At the r²SCAN level, La$_2$Cu (Cmcm) shows a heat of formation of -0.09 eV/atom.